| formula | space group | system | method | remark | result |
|---|---|---|---|---|---|
| cubic ErPb15S16 | Im-3m | - | DFT (PBEsol) | - | highest spin moment of any atom 2.421 μB |
| monoclinic OsHBr2Cl4 | C2/m | - | HSE06+D3 | - | highest spin moment of any atom 2.088 μB; energy relative to the composition-weighted average of OsHBr6 and OsHCl6 in their C2/m forms 4.486 meV/atom |
| MoTe2 | P-6m2 | As substituting for Te (site 2 of 3), 4.17% As | r2SCAN+rVV10 | - | highest spin moment of any atom 0.233 μB |
| rhombohedral BaIr | R-3m | point defect V_Ir (q = 0), cell size N_atoms = 28 | r2SCAN+rVV10 | - | highest spin moment of any atom 0.558 μB |
| triclinic Li2MnF5 | P-1 | - | r2SCAN+rVV10 | - | highest spin moment of any atom 3.410 μB |
| Dy2CuGa | P4/mmm | (110) surface, 4.9 Å film | DFT (PBEsol) | not the ground state; doubtful: the result may have an error that comes from the set-up or the analysis | highest spin moment of any atom 4.577 μB |
| monoclinic Er2Zr2O7 | C2/m | - | TASK | - | highest spin moment of any atom 2.888 μB |
| tetragonal Fe2Pd3Au | P4/mmm | (1 1 0) facet, 5.8 Å slab | DFT (PBEsol) | - | highest spin moment of any atom 3.246 μB |
| Cd2Mn3O8 | C2/m | (110) surface, 15.1 Å film | DFT (PBEsol) | not the ground state | highest spin moment of any atom 2.569 μB |
| La2MoO5 | I4/m | - | vdW-DF-cx | - | highest spin moment of any atom 0.593 μB |
| monoclinic MoTlOCl4 | C2 | two-dimensional structure, 2L | r2SCAN+rVV10 | - | highest spin moment of any atom 0.469 μB |
| RuGaF6 | R-3 | - | BLYP | - | highest spin moment of any atom 0.842 μB |
| palmierite-type Ba3Nb2O8 | - | point defect Si_O (2-fold site), 1 out of 32 | DFT (PBEsol) | doubtful: two programs disagree under PBEsol | highest spin moment of any atom 0.615 μB |
| monoclinic Mg5MnS6 | C2/m | - | DFT-LDA | - | highest spin moment of any atom 4.696 μB |
| monoclinic CrSeI | P21/m | - | SCAN+rVV10 | - | highest spin moment of any atom 3.155 μB |
| monoclinic LiMnF4 | P21/c | (0 1 0) facet, 7.0 Å slab | HSEsol | - | highest spin moment of any atom 3.454 μB |